First-principles data

Cu [Fm-3m, No. 225], substitutional Co-Mn pair (both on Cu sites), 108-site supercell, 2.56 Å apart on lattice sites 2.53 Å apart, 4 shared host neighbours, parallel moments by DFT (r2SCAN) (remark: not checked against measurements; a lower filling of the d orbitals may be missing) -> E(antiparallel) − E(this state) 0.050 eV